DFT (PBE) run on tau-Ta2Ni21B6 finished: magnetic moment = 0.00 μB/atom
DFT (PBEsol) run on FeCoB (Cm), -0.8% uniaxial strain along [010] finished: magnetic moment = 0.93 μB/atom
DFT (PBEsol) run on Ba2TiMnO6 (P4/mmm) (remark: not the ground state) finished: magnetic moment = 0.30 μB/atom
DFT (PBEsol) run on KTiSSe (Pmm2) finished: magnetic moment = 0.24 μB/atom
HSE06 hybrid DFT run on CdMnTe2 (Cmmm), (100) biaxial strain, ε = -1% finished: magnetic moment = 0.00 μB/atom
DFT (PBEsol) run on CoIrNiAl (Pmmm) finished: magnetic moment = 0.35 μB/atom
DFT-LDA run on MoZr2VN4 (P4mm), cell parameters taken from HfZr2VN4 finished: magnetic moment = 0.12 μB/atom
PBE+D3(BJ) run on VWSSe3 (P3m1) finished: magnetic moment = 0.15 μB/atom
DFT (PBE) run on NiAs-type CrAs finished: magnetic moment = 1.15 μB/atom [measured: CrAs (zincblende, F-43m): saturation moment per atom 1.5 μB (film, 300 K, epitaxial on GaAs(001), field in plane, SQUID magnetometry)]
rev-vdW-DF2 run on VReSe4 (P-6m2), at 4.5 gigapascals finished: magnetic moment = 0.00 μB/atom
DFT (PBEsol) run on MnPb (P213) finished: magnetic moment = 1.55 μB/atom
PBE+U run on MgGd2Si2 (P4/mbm) finished: magnetic moment = 0.00 μB/atom
r2SCAN meta-GGA run on HfVSe4 (Pc) finished: magnetic moment = 0.17 μB/atom
DFT (PBEsol) run on CaCeFe2O6 (R32) finished: magnetic moment = 0.54 μB/atom
r2SCAN meta-GGA run on Cs2MnI6O18 (R-3) finished: magnetic moment = 0.11 μB/atom
DFT-LDA run on TiHf2VO8 (Pmmm) finished: magnetic moment = 0.08 μB/atom
r2SCAN meta-GGA run on Co4SiO7 (P63) finished: magnetic moment = 0.83 μB/atom
LAK run on K3MoI6 (Fm-3m), on the lattice of K3MoBr6 finished: magnetic moment = 0.30 μB/atom
DFT (PBEsol) run on CuCrOS (Pm), strained +2.4% in shear between [010] and [100] finished: magnetic moment = 0.00 μB/atom
DFT (PBE) run on ordered MnS0.5Te0.5 (P21/m), -2.4% axial strain in the [001] direction finished: magnetic moment = 0.00 μB/atom
DFT (PBEsol) run on SnCu3O4 (P2/m), at 1.5 gigapascals finished: magnetic moment = 0.12 μB/atom
DFT (PBE) run on RuCu2 (Fm-3m) finished: magnetic moment = 0.60 μB/atom
DFT (PBE) run on CrFeCuGa (P4mm) finished: magnetic moment = 0.00 μB/atom
AM05 run on NaCrO2 (C2/m) finished: magnetic moment = 0.00 μB/atom